Computed values

Formula & Symmetry & Case & Method & Remark & ⁷³Ge quadrupolar coupling constant [MHz] \\
\hline
rutile GeO2 & P42/mnm & Mo on Ge's site, charge +1, spin 1/2, about D2h symmetry, nucleus: Ge with 6 O at 1.85 to 1.92 Å, 2.94 Å from the atom with the most spin, mean of 2 alike & PBEsol on HSE06 geometries & the sign means little, as η is near 1 & -15.9 \\